Crystal, System, Theory, Remark, Quadrupole coupling C_Q of ¹⁷O [MHz]
a-InGaZnO (In:Ga:Zn = 1:4:1), "O atom (bonded to 1 In and 2 Ga at 1.82 to 2.03 Å), pristine, quenched model 3", LAK on r2SCAN geometries, such values missed their lab check; a learned potential made the glass, 4.80